Calculated properties

According to r2SCAN+rVV10, a Hf atom (in C8H12HfNO2; bonded to N, 2 O and 5 C, and to O of the surface) of the adsorbed product of the step O-Hf(C5H5)(NMe2)2* + HCOOH → O-Hf(C5H5)(NMe2)(O2CH)* + HNMe2 (earlier: HfCp(NMe2)3 binds at O-H and loses NMe2 as HNMe2) on silanol-terminated SiO₂ (α-cristobalite, (101) face) with 4.9 single ≡Si–OH sites per nm² (coverage 0.61 per nm²) (remark: the product may have lower forms) has a Hf-N bond distance of 2.01 Å, a shortest Hf–O bond of 2.21 Å, a length of the longest hafnium–oxygen bond of 2.35 Å, a shortest Hf–C bond of 2.47 Å, a length of the longest hafnium–carbon bond of 2.50 Å and an adsorbate–surface Hf–O bond length of 1.98 Å.